| compound | symmetry | method | remark | result |
|---|---|---|---|---|
| BiSc2S | #166 | r²SCAN | metallic, and in good metals electrons carry most of the heat | K/μ 1.67; longitudinal elastic wave velocity (vl) 4.80 km/s; speed of sound (transverse waves) 2.77 km/s; average speed of sound 3.08 km/s; Debye temperature 327 K; minimal lattice thermal conductivity (k_min) 0.73 W/mK |
| Al5PtZr | #123 | r²SCAN | - | plasma frequency ωp 4.82 eV; rms Fermi velocity ⟨v_F²⟩^(1/2) 7.11 ×10⁵ m/s; ρλ 16.3 ×10⁻¹⁶ Ω m²; minimum plasma energy ħω_p 3.34 eV; maximum plasma frequency 5.41 eV; figure of merit ρλ along the optimal transport axis 13.2 ×10⁻¹⁶ Ω m² |